DFT results

PBE+D3(BJ) predicts that rhombohedral AuBiAsCl [R3m] has a density of states within about 0.2 eV of the Fermi level of 0.647 states/eV per atom and a mean Fermi velocity of 4.501 10⁵ m/s.